First-principles data

When Cu substituting for Ga in chalcopyrite AgGaSe2 [I-42d] (1 in 8) is calculated with TM (remark: doubtful: it includes the strain energy of another functional's geometry), the substitutional energy is 2.13 eV.

When the Ti6ZnAs2 (10-10) surface [P-62m, No. 189] (thickness t = 11.9 Å) is calculated with PBEsol, the E_surf is 2.13 J/m^2.

We ran PET-OMAD-S+D3(BJ) (machine-learned potential) on a neutral As-on-Pt antisite in PtSbAs [P213] (48-atom cell, from the pure elements) and found that its energy of formation is 2.35 eV.

When the sodium aurate (100) surface [Cmcm, No. 63] (thickness t = 5.4 Å) is calculated with HISS, the calculated E_gap is 3.12 eV.

When Ga19Sn2P15Sb6 [Cm, No. 8] (two dopants in close proximity) is calculated with r2SCAN, the calculated electronic gap between occupied and empty levels is 0.000 eV.

When a Cl-on-O substitution in Ba2RuInO6 [Fm-3m, No. 225] (1 out of 18) is calculated with HSE06 (remark: not the ground state), the substitutional energy is 2.02 eV.

When a Ni-on-Ir substitution in YIrAl4Si2 [P4/mmm, No. 123] (1 out of 4) is calculated with HSE06, the near-Fermi-level density of states (DOS, window half-width ≈ 0.4 eV) is 0.236 states/eV per atom.

When tin sesquiselenide [R-3c, No. 167] is calculated with TM, the near-Fermi-level density of states (DOS, window half-width ≈ 0.2 eV) is 0.545 states/eV per atom.